Formula & Space group & Functional & Resistivity at 300 K of a square wire 8 nm wide, with spin-orbit coupling [μΩ cm] \\
\hline
Sc₂HfN₃ & P3̄m1 & DFT-PBEsol & 28.0 \\
ZrSiTe & P4/nmm & DFT-PBEsol & 107.1 \\
La₄Te₃ & Cmmm & DFT-PBEsol & 77.6 \\
Mg3Ir2P2 & Cmcm & DFT-PBEsol & 80.0 \\